With r²SCAN+rVV10, we obtain for a surface Ti atom (bonded to 5 O, and to Cl of the adsorbate; 1.6 Å below the adsorbate-free surface's top heavy atom; one of 2 alike) beside intact adsorbed SiHCl3 on hydroxylated anatase TiO$_2$(001) slab with 4.7 terminally bound OH per nm² of surface (surface concentration Γ = 0.78 nm⁻²) (remark: the real surface's full reconstruction is left out) a shortest bond length Ti-O of 1.76 Å, a longest bond length Ti-O of 2.14 Å and a bond length Ti-Cl (to the adsorbate) of 2.51 Å.